Formula & Space group & System & Functional & Remark & Result \\
\hline
h-boron nitride & P63/mmc & B_N–N_B, at the measured lattice, charge +1, spin 1/2, about Cs symmetry, nucleus: N with 1 N at 1.34 Å and 2 B at 1.45 to 1.54 Å, with the most spin & DD-PBE0 on HSE06 geometries & the sign means little, as η is near 1 & quadrupole coupling eQVzz/h of ¹⁴N 3.04 MHz \\
wurtzite aluminum nitride & P63mc & Mo_Al, charge -1, spin 2, about C1 symmetry, nucleus: N with 3 Al at 1.86 Å and 1 Mo at 2.12 Å, 2.12 Å from the atom with the most spin & r2SCAN on HSE06 geometries & - & quadrupole coupling eQVzz/h of ¹⁴N 0.69 MHz; net spin on the atom (in its Voronoi cell) 0.127 electrons \\
α-gallium nitride & - & Zn_Ga–Zn_Ga, charge -1, spin 1/2, about Cs symmetry, nucleus: N with 3 Ga at 1.92 to 1.93 Å and 1 Zn at 2.02 Å, 3.21 Å from the atom with the most spin, mean of 2 alike & r2SCAN on HSE06 geometries & the sign means little, as η is near 1 & quadrupole coupling eQVzz/h of ¹⁴N 0.45 MHz \\